DFT results

Task: estimate the r²SCAN+rVV10 with HSE06 band edges result for R-3m BaTiF6(10-10) on C2/c BiVO4(010).
Answer: valence band offset ΔEv (positive if lower in the substrate) -2.93 eV and conduction band offset ΔEc (positive if lower in the substrate) 0.567 eV